Computed values

We ran SevenNet-l3i5 (machine-learned potential) on YCo2P2 (I4/mmm, #139) (under biaxial strain of -2.4% in the (100) plane) (remark: without LO-TO splitting) and found that its top optical phonon is 407 cm⁻¹.

When V3Al4 (Immm, #71) is calculated with PET-OMAD-S (machine-learned potential) (remark: without LO-TO splitting), the top optical phonon is 447 cm⁻¹.

We ran MACE-MPA-0+D3(BJ) (machine-learned potential) on Y2HfZrN2O4 (C2, #5) (remark: without LO-TO splitting) and found that its top optical phonon is 812 cm⁻¹.

We ran MEAM (force field) on VPd2 (Immm, #71) (-2.4% uniaxial deformation along [001]) (remark: without LO-TO splitting) and found that its top optical phonon is 266 cm⁻¹.

We ran MACE-MPA-0 (machine-learned potential) on VSe (P63/mmc, #194) (-2% uniaxial deformation along [0001]) (remark: not the ground state; without LO-TO splitting) and found that its top optical phonon is 208 cm⁻¹.

We ran HISS+SOC on Ta3In (P4/mmm, #123) (+2.4% biaxial strain in (100), no Poisson relaxation) (remark: without LO-TO splitting) and found that its top optical phonon is 179 cm⁻¹.

We ran r²SCAN on Ca3SrO4 (Cmmm, #65) (remark: without LO-TO splitting) and found that its top optical phonon is 491 cm⁻¹.

When In2Ga2Sb3As (P3m1, #156) (+3% biaxial strain in (0001), no Poisson relaxation) is calculated with r²SCAN (remark: without LO-TO splitting), the top optical phonon is 207 cm⁻¹.